Simulation summary

Q: What does r2SCAN+rVV10 give for the band of the Hf-O stretch of OH bonded to Hf (mixed with the bend of OH bonded to Hf; the 3rd highest in wavenumber of 3 such; 2 modes per cell) at the reacting site before the step Hf-O-H* + InMe3 → Hf-O-InMe2* + CH4 (earlier: HfCl4 binds at O-H and loses Cl as HCl, then H2O replaces the grafted group's Cl with OH, releasing HCl (three times)) on α-cristobalite SiO<sub>2</sub>(101) with a single-silanol density of 4.9 nm⁻² (supercell cross-section 1.6 nm²)?
A: The mean bond length ⟨r⟩ of the stretching bonds is 2.016 angstrom, the interatomic force constant along the bond axis, from the Cartesian Hessian is 15.1 eV/Å² and the proportion of the band due to the named motion is 61 %.